{"compound": "Ga5Rh4Fe", "space_group": "P4/mmm", "method": "DFT-r2SCAN", "average net Bader charge per Fe atom [e]": 0.05, "average net Bader charge per Rh atom [e]": -0.68, "average net Bader charge per Ga atom [e]": 0.54}
{"compound": "AlRu5Sc4", "space_group": "P4/mmm", "method": "DFT-r2SCAN", "average net Bader charge per Sc atom [e]": 1.48, "average net Bader charge per Ru atom [e]": -1.54, "average net Bader charge per Al atom [e]": 1.79}
{"compound": "Ga2InLa8", "space_group": "C2/m", "method": "DFT-r2SCAN", "average net Bader charge per La atom [e]": 0.65, "average net Bader charge per In atom [e]": -1.69, "average net Bader charge per Ga atom [e]": -1.74}
{"compound": "Nb2CoSrN4", "space_group": "Cmcm", "method": "DFT-r2SCAN", "average net Bader charge per Sr atom [e]": 1.46, "average net Bader charge per Co atom [e]": 0.75, "average net Bader charge per Nb atom [e]": 2.15, "average net Bader charge per N atom [e]": -1.63}
{"compound": "beta-PdH", "method": "DFT-r2SCAN", "average net Bader charge per Pd atom [e]": 0.10, "average net Bader charge per H atom [e]": -0.10}
{"compound": "C6H4INS2", "space_group": "P2_12_12_1", "method": "r2SCAN+rVV10", "average net Bader charge per C atom [e]": -0.08, "average net Bader charge per H atom [e]": 0.10, "average net Bader charge per N atom [e]": -1.39, "average net Bader charge per S atom [e]": 0.98, "average net Bader charge per I atom [e]": -0.50}
{"compound": "Ba3As2P4O16", "space_group": "C2/c", "method": "DFT-r2SCAN", "average net Bader charge per Ba atom [e]": 1.70, "average net Bader charge per As atom [e]": 1.91, "average net Bader charge per P atom [e]": 3.85, "average net Bader charge per O atom [e]": -1.52}
{"compound": "AuSn", "space_group": "P21/m", "method": "DFT-r2SCAN", "average net Bader charge per Au atom [e]": -0.72, "average net Bader charge per Sn atom [e]": 0.72}
{"compound": "Ni2Fe3", "space_group": "R-3m", "method": "DFT-r2SCAN", "average net Bader charge per Fe atom [e]": 0.15, "average net Bader charge per Ni atom [e]": -0.22}
{"compound": "Sc8GeAs5", "space_group": "I-4", "method": "DFT-r2SCAN", "average net Bader charge per Sc atom [e]": 1.47, "average net Bader charge per Ge atom [e]": -2.10, "average net Bader charge per As atom [e]": -1.94}
{"compound": "LiFr2SbBr6", "space_group": "Fm-3m", "method": "r2SCAN+rVV10", "average net Bader charge per Fr atom [e]": 0.87, "average net Bader charge per Li atom [e]": 0.91, "average net Bader charge per Sb atom [e]": 1.46, "average net Bader charge per Br atom [e]": -0.68}
{"compound": "PtV6Si", "space_group": "Pm-3", "method": "DFT-r2SCAN", "average net Bader charge per V atom [e]": 0.64, "average net Bader charge per Pt atom [e]": -2.35, "average net Bader charge per Si atom [e]": -1.46}
{"compound": "Ta4NbSe10", "space_group": "R3m", "method": "r2SCAN+rVV10", "average net Bader charge per Ta atom [e]": 1.64, "average net Bader charge per Nb atom [e]": 1.52, "average net Bader charge per Se atom [e]": -0.81}
{"compound": "Rb2LiTlBr5", "space_group": "Cmc21", "method": "r2SCAN+rVV10", "average net Bader charge per Rb atom [e]": 0.84, "average net Bader charge per Li atom [e]": 0.90, "average net Bader charge per Tl atom [e]": 0.87, "average net Bader charge per Br atom [e]": -0.69}
{"compound": "K2CuMgCl5", "space_group": "Cmc21", "method": "r2SCAN+rVV10", "average net Bader charge per K atom [e]": 0.85, "average net Bader charge per Cu atom [e]": 0.61, "average net Bader charge per Mg atom [e]": 1.74, "average net Bader charge per Cl atom [e]": -0.81}
{"compound": "BaSeO3", "space_group": "P2_1/c", "method": "DFT-r2SCAN", "average net Bader charge per Ba atom [e]": 1.66, "average net Bader charge per Se atom [e]": 1.99, "average net Bader charge per O atom [e]": -1.22}